First-principles data

With r²SCAN+rVV10, we obtain for the tetragonal P42/nmc phase of ZrO2 with Sc on 6.25% of the cation sublattice, 1.56% of O sites vacant for charge compensation and a further 3.12% vacant without compensation (cell and ions relaxed to zero stress, single Zr30Sc2O61 SQS cell) a mean Born effective charge on Sc atoms of 4.02 e, a mean Born effective charge on Zr atoms of 5.31 e and a mean Born effective charge on O atoms of -2.74 e. With r²SCAN+rVV10, we obtain for Sc-doped wurtzite AlN with Sc on 33.3% of cation sites, filling adjacent (0001) planes one after another (fully relaxed Al32Sc16N48 supercell) a mean Z*_⊥(Sc), perpendicular to c of 3.19 e, a Z*_33(Sc), mean, with axis 3 along c of 2.81 e, a mean Z*_⊥(Al), perpendicular to c of 2.58 e, a Z*_33(Al), mean, with axis 3 along c of 2.88 e, a mean Z*_⊥(N), perpendicular to c of -2.78 e and a Z*_33(N), mean, with axis 3 along c of -2.86 e. With r²SCAN+rVV10, we obtain for P21/c Hf0.5Zr0.5O2 with 6.25% of the cations replaced by Sc, charge-balanced by O vacancies at 1.56% site concentration (cell and ions relaxed to zero stress, single Hf15Zr15Sc2O63 SQS cell) a mean Born effective charge on Sc atoms of 3.89 e, a mean Born effective charge on Hf atoms of 5.14 e, a mean Born effective charge on Zr atoms of 5.23 e and a mean Born effective charge on O atoms of -2.59 e. With r²SCAN+rVV10, we obtain for Sc-doped tetragonal (P42/nmc) ZrO2 with Sc on 12.5% of cation sites and compensating vacancies on 3.12% of O sites (cell and ions relaxed to zero stress, single Zr28Sc4O62 SQS cell) a mean Born effective charge on Sc atoms of 3.96 e, a mean Born effective charge on Zr atoms of 5.40 e and a mean Born effective charge on O atoms of -2.70 e.